Calculations on NaAg11Sb4O16 (space group P2) with HSE06 yield an effective mass of electrons of 0.36 m0.